Calculated properties

Ga2SiS in #122 was studied in HSE06+SOC, where its average electron effective mass equals 0.46 m_e.
Rb3NpP2O8 in #12 was studied in r2SCAN meta-GGA, where its average electron effective mass equals 16.00 m_e.
TlNiAlF6 in P312 was studied in r2SCAN+U, where its average electron effective mass equals 7.10 m_e.
Within r2SCAN+rVV10, RhCuCsCl6 in #5 is found to have an average electron effective mass of 18.00 m_e.
C15H18N2 in #2 was studied in r2SCAN+rVV10, where its average electron effective mass equals 3.90 m_e.
ScPrTl2Te4 in #10 was studied in r2SCAN+rVV10, where its average electron effective mass equals 0.71 m_e.
Within r2SCAN meta-GGA, alpha-beryllium oxide is found to have an average electron effective mass of 0.60 m_e.
Within r2SCAN+rVV10, Sr2GeS4 in #62 is found to have an average electron effective mass of 1.10 m_e.
TlRb3I4 in #139 was studied in r2SCAN+rVV10, where its average electron effective mass equals 0.51 m_e.
Within r2SCAN meta-GGA, Ra3P6O6N8 in P-3 is found to have an average electron effective mass of 0.49 m_e.
UAgLi2Br8 in #2 was studied in r2SCAN+U, where its average electron effective mass equals 8.70 m_e.
Within r2SCAN+rVV10, gallium niobate in #82 is found to have an average electron effective mass of 1.20 m_e.
Within r2SCAN meta-GGA, KPd2(PO4)3 in R-3 is found to have an average electron effective mass of 3.80 m_e.
PtCoPr2O6 in #14 was studied in r2SCAN+U, where its average electron effective mass equals 2.50 m_e.
C18H14F4N2O2 in #2 was studied in r2SCAN+rVV10, where its average electron effective mass equals 8.70 m_e.
V2MgO2F8 in #12 was studied in r2SCAN+rVV10, where its average electron effective mass equals 18.00 m_e.